| formula | symmetry | functional | remark | result |
|---|---|---|---|---|
| TiMnSn4 | P6_222 | DFT-r2SCAN | - | largest atomic moment 3.66 μB; magnetisation 0.27 T; size of the spin polarisation at Fermi level 12 %; lead of parallel spins over the best other order 46 meV per magnetic atom |
| Fe4Mo3O14 | P4_2/mcm | r2SCAN+U | - | largest atomic moment 3.92 μB; magnetisation 0.00 T; lead of parallel spins over the best other order -149 meV per magnetic atom |
| TiRu3B2 | Pm | DFT-r2SCAN | - | largest atomic moment 1.44 μB; magnetisation 0.06 T; size of the spin polarisation at Fermi level 18 %; lead of parallel spins over the best other order 5 meV per magnetic atom |
| Y2Mn3Ni | R-3m | DFT-r2SCAN | - | largest atomic moment 3.69 μB; magnetisation 0.00 T; size of the spin polarisation at Fermi level 0.00 %; lead of parallel spins over the best other order -95 meV per magnetic atom |
| Fe2Sc2OF10 | Fmmm | r2SCAN+U | - | largest atomic moment 3.73 μB; magnetisation 0.00 T; lead of parallel spins over the best other order -251 meV per magnetic atom |
| ZrTiMn4 | P63mc | DFT-r2SCAN | - | largest atomic moment 3.16 μB; magnetisation 0.00 T; size of the spin polarisation at Fermi level 0.00 % |
| IrV2O7 | I4/mcm | r2SCAN+rVV10 | the magnetic order is undecided | largest atomic moment 0.10 μB; magnetisation 0.03 T; size of the spin polarisation at Fermi level 20 %; lead of parallel spins over the best other order 0.0 meV per magnetic atom |
| NiIrO4 | Cmmm | r2SCAN+U | - | largest atomic moment 1.60 μB; magnetisation 0.00 T; size of the spin polarisation at Fermi level 0.00 %; lead of parallel spins over the best other order -11 meV per magnetic atom |
| Ru2IrO5 | Pmn2_1 | DFT-r2SCAN | - | largest atomic moment 0.54 μB; magnetisation 0.00 T; size of the spin polarisation at Fermi level 0.00 %; lead of parallel spins over the best other order -11 meV per magnetic atom |
| Bi2ZnFeTe5 | P-1 | r2SCAN+rVV10 | - | largest atomic moment 3.26 μB; magnetisation 0.00 T; lead of parallel spins over the best other order -38 meV per magnetic atom |
| Zn2Fe7O12 | Imm2 | r2SCAN+U | - | largest atomic moment 4.02 μB; magnetisation 1.33 T; lead of parallel spins over the best other order -46 meV per magnetic atom |
| TiCrSi2 | Cmce | DFT-r2SCAN | - | largest atomic moment 1.63 μB; magnetisation 0.00 T; size of the spin polarisation at Fermi level 0.00 %; lead of parallel spins over the best other order -43 meV per magnetic atom |
| CuSc2O3(TeO3) | Pc | r2SCAN+rVV10 | - | largest atomic moment 0.61 μB; magnetisation 0.00 T; lead of parallel spins over the best other order -14 meV per magnetic atom |
| Mn3Rh3Si2B | P-62m | DFT-r2SCAN | - | largest atomic moment 3.64 μB; magnetisation 1.30 T; size of the spin polarisation at Fermi level 31 %; lead of parallel spins over the best other order 83 meV per magnetic atom |
| RuOs2O6 | Pnnm | DFT-r2SCAN | - | largest atomic moment 0.54 μB; magnetisation 0.00 T; size of the spin polarisation at Fermi level 0.00 %; lead of parallel spins over the best other order -9 meV per magnetic atom |
| Mg19Al2V6O28 | R3 | r2SCAN+U | - | largest atomic moment 2.18 μB; magnetisation 0.00 T; lead of parallel spins over the best other order -246 meV per magnetic atom |
| MnFe3In3GaO12 | Cmcm | r2SCAN+U | - | largest atomic moment 4.06 μB; magnetisation 0.00 T; lead of parallel spins over the best other order -119 meV per magnetic atom |
| MnZr2O5 | Cmcm | r2SCAN+U | - | largest atomic moment 4.14 μB; magnetisation 0.00 T; lead of parallel spins over the best other order -7 meV per magnetic atom |
| NbMn2 | P63/mmc | DFT-r2SCAN | - | largest atomic moment 2.98 μB; magnetisation 0.00 T; size of the spin polarisation at Fermi level 0.00 % |
| TiMn3RuP4 | C2/m | r2SCAN+rVV10 | - | largest atomic moment 3.57 μB; magnetisation 0.33 T; size of the spin polarisation at Fermi level 28 %; lead of parallel spins over the best other order -85 meV per magnetic atom |
| Cu3VO3 | P2_1 | r2SCAN+U | - | largest atomic moment 0.15 μB; magnetisation 0.02 T; size of the spin polarisation at Fermi level 44 %; lead of parallel spins over the best other order 6 meV per magnetic atom |
| FeAs3 | Im-3 | DFT-r2SCAN | - | largest atomic moment 1.30 μB; magnetisation 0.00 T; size of the spin polarisation at Fermi level 0.00 %; lead of parallel spins over the best other order -7 meV per magnetic atom |
| AgNiF3 | Pnma | r2SCAN+U | - | largest atomic moment 1.74 μB; magnetisation 0.00 T; lead of parallel spins over the best other order -51 meV per magnetic atom |
| KSr5Ti4V2N12 | P4mm | DFT-r2SCAN | - | largest atomic moment 0.42 μB; magnetisation 0.00 T; size of the spin polarisation at Fermi level 0.00 %; lead of parallel spins over the best other order -44 meV per magnetic atom |